TiN(100) (clean surface), reaction Ru(EtCp)(dmpd) → Ru(dmpd)* + EtCp* (Ru(EtCp)(dmpd) = (2,4-dimethylpentadienyl)(ethylcyclopentadienyl)ruthenium), 1.16 nm² slab cell, gas phase at 10 Pa; transition-state theory on optB88-vdW//r2SCAN+rVV10 (remark: r2SCAN+rVV10 missed its lab check on sticking probabilities; a higher saddle may lie on the way; a lower path may exist; crowded by its periodic images; with estimated vibrations); log10 of the rate constant of the reaction from the adsorbed state in s⁻¹ (250 °C) 0.6
isolated neutral B–In atom pair, ΔE = E_pair − ΣE_atom, lowest electronic state identified; scalar-relativistic LDA (remark: not checked against measurements); interaction energy (1.5 Å apart) 3.214 eV; interaction energy (1.6 Å apart) 1.021 eV; interaction energy (1.8 Å apart) -1.393 eV; interaction energy (2 Å apart) -2.290 eV